Calculated properties

* β-osmium tetraphosphide [#2], P-site S (site 4 of 6), 1 in 36: revM06 (remark: doubtful) calculated widest gap near the Fermi level 2.490 eV; vs measured: undoped OsP4 (h, triclinic, P-1): band gap = 0.6 eV (powder, 450 to 500 K, thermal gap, twice the resistivity activation energy, resistivity vs temperature)
* Cu3As2O8 [#2]: B3LYP (remark: not the ground state) calculated widest gap near the Fermi level 3.058 eV, calculated gap between filled and empty levels 3.058 eV, largest spin moment on one atom 0.754 μB
* FeSeO3F [P21/c], neutral Se vacancy, 48-atom cell: HSE06 (remark: not the ground state; doubtful) calculated widest gap near the Fermi level 0.852 eV
* RbNaMg2P2 [#99], neutral vacancy on the Na sublattice, 24-atom cell: LDA (remark: doubtful: the moment doesn't fit the electron count, so bands are partly filled on this k-mesh) calculated widest gap near the Fermi level 1.068 eV, calculated gap between filled and empty levels 0.000 eV
* CuAlSnSe4 [I-4], Ge substituting for Sn, 1 in 5: HSE06 calculated widest gap near the Fermi level 1.866 eV, calculated gap between filled and empty levels 1.866 eV; vs measured: undoped CuAlSnSe4 (tetragonal): band gap = 1.9 eV
* MoTlOCl4, O-site P in a sheet, 1 in 4: HSE06 calculated widest gap near the Fermi level 2.084 eV, calculated gap between filled and empty levels 2.084 eV, net spin moment of the cell 3 μB, largest spin moment on one atom 0.472 μB
* ZnTa2N4 [#227]: RS-DDH calculated widest gap near the Fermi level 0.888 eV, calculated gap between filled and empty levels 0.888 eV
* ilmenite-type cadmium metastannate, Sn-site Zr, 12.5% Zr: LDA calculated widest gap near the Fermi level 1.400 eV, calculated gap between filled and empty levels 1.400 eV; vs measured: undoped CdSnO3 (ilmenite, R-3): band gap = 3.07 eV